Within r2SCAN+rVV10 shifted to the HSE06 gap, Au1 Br2 (P-1) is found to have a n (λ = 589 nm, E at 46° to b) of 1.36, a RI at 589 nm (vibration direction 21° from a) of 2.51 and a refractive index at 27° from [001] at a wavelength of 589 nm of 3.10.